First-principles data

With r2SCAN, we obtain for Ti5CN4 in No. 166 an incompressibility of 289 GPa.
Calculations on the Al (100)/RuTe2 (100) interface with r2SCAN+rVV10 with HSE06 band edges (remark: this method failed a lab check: a barrier's change between two metals on one substrate) yield a barrier height ΦBn of -0.468 eV and a barrier height ΦBp of 1.17 eV.
With r2SCAN+rVV10, we obtain for the 2D heterostructure CdCl2/HfSe3 an interlayer adhesion energy of 11.7 meV Å⁻², an interlayer distance of 3.48 Å and an interface dipole energy of -0.0288 eV.
With r2SCAN+rVV10, we obtain for TaB2 (10-11) on top of Al5C3N (0001) a shortest nearest-neighbour distance across the interface of 1.77 Å and an interface dipole potential of 1.37 eV.
Calculations on CaGeN2 (001) on top of Si (100) with r2SCAN+rVV10 yield a shortest nearest-neighbour distance across the interface of 1.71 Å.
Calculations on P63/mmc NbSe2(0001) on P6/mmm ZrB2(10-11) with r2SCAN+rVV10 yield a work of separation W_sep of 1.59 J/m^2, a shortest nearest-neighbour distance across the interface of 2.10 Å and a work function of the film minus that of the substrate of 1.59 eV.
With r2SCAN, we obtain for wurtzite-derived Mg2SbN3 in No. 36 a mean atomic volume of 13.5 Å^3/atom.
Calculations on WSi2 (001) on top of c-BN (100) with r2SCAN+rVV10 (remark: this method failed a lab check: work of separation) yield a work of separation W_sep of 2.78 J/m^2.
Calculations on Zn (0001) on top of Ag (111) with r2SCAN+rVV10 yield a work of separation W_sep of 1.73 J/m^2, a shortest nearest-neighbour distance across the interface of 2.69 Å and a work function of the film minus that of the substrate of -0.266 eV.
Calculations on the β-Ga2O3/β-Al0.75In0.25GaO3 heterojunction, coherently strained to (001)-oriented β-AlIn0.5Ga0.5O3 with a dielectric-dependent hybrid + SOC yield a CBM of the second layer relative to the first layer of 0.440 eV, a calculated bandgap of the first layer of 4.89 eV and a calculated bandgap of the second layer of 5.36 eV.
With r2SCAN, we obtain for Ni2ZrGe in P21/c a theoretical density of 8.19 g/cc, a formation energy ΔEcp relative to the most competing phases of 69 meV per atom, a cohesive energy of 5.32 eV per atom and an electronic density of states at the Fermi level N(EF) of 0.41 per eV per atom.
With r2SCAN+rVV10, we obtain for Nb (110) on top of Au (110) a work of separation W_sep of 3.96 J/m^2, a shortest nearest-neighbour distance across the interface of 2.73 Å and a work function of the film minus that of the substrate of -0.371 eV.
Calculations on Ge (100) on top of tetragonal BaTiO3 (100) with r2SCAN+rVV10 yield a work of separation W_sep of 1.58 J/m^2, a shortest nearest-neighbour distance across the interface of 1.97 Å and an interface dipole potential of 0.294 eV.
Calculations on a D03 triiron aluminide(100) slab with r2SCAN yield an E_surf of 2.19 J/m^2.
With r2SCAN+rVV10, we obtain for P63/mmc NbSe2(0001) on R-3 MgTiO3(0001) a shortest nearest-neighbour distance across the interface of 2.74 Å and an interface dipole potential of -0.277 eV.
Calculations on CaAgP (0001) on top of CaZn2P2 (0001), fit 2 with r2SCAN+rVV10 yield a work of separation W_sep of 0.772 J/m^2, a shortest nearest-neighbour distance across the interface of 2.28 Å and an interface dipole potential of -1.07 eV.
With HSE06 + SOC, we obtain for the In0.5Al0.125Ga0.375Sb/InAs0.5625Sb0.4375 heterojunction, coherently strained to (001)-oriented In0.25Al0.75Sb (remark: a layer has next to no gap) a CBM of the second layer relative to the first layer of -0.635 eV, a VBM of the first layer relative to the second layer of 0.237 eV, a calculated bandgap of the first layer of 0.428 eV and a calculated bandgap of the second layer of 0.0302 eV.
Calculations on GeO2 (0001) (quartz structure) with a Pd (111) overlayer with r2SCAN+rVV10 (remark: this method failed a lab check: a work of adhesion's change between two substrates) yield a work of separation W_sep of 0.510 J/m^2, a work of adhesion (lesser of the work of separation and twice the metal surface energy) of 0.515 J/m^2 and a contact angle of 137 °.
With r2SCAN+rVV10, we obtain for Pbcn FeAl3Si2(001) on Pnma Ni2Si(001) a work of separation W_sep of 3.73 J/m^2, a shortest nearest-neighbour distance across the interface of 2.27 Å and a work function of the film minus that of the substrate of -0.0389 eV.
With r2SCAN+rVV10, we obtain for hexagonal C (0001) on top of Y6WO12 (10-11) (remark: this method failed a lab check: work of separation) a work of separation W_sep of 0.380 J/m^2.
With r2SCAN+rVV10, we obtain for ZnGeN2 (010) on top of AlN (11-20) a work of separation W_sep of 4.80 J/m^2, a shortest nearest-neighbour distance across the interface of 1.85 Å and an interface dipole potential of 0.850 eV.
With r2SCAN, we obtain for Sr3MgO in No. 221 a formation energy of -1.15 eV per atom.
With r2SCAN+rVV10 with HSE06 band edges, we obtain for HfS2 (0001) on a SiC (111)B [F-43m] substrate a VBM of the film relative to the substrate of -0.641 eV and a CBM of the film relative to the substrate of -1.02 eV.
With HSE06 + SOC, we obtain for the Ge/Al0.25Ga0.75P0.6875Sb0.3125 heterojunction, coherently strained to (110)-oriented GaAs (remark: this method failed a lab check: barrier for electrons) a CBM of the second layer relative to the first layer of 0.227 eV.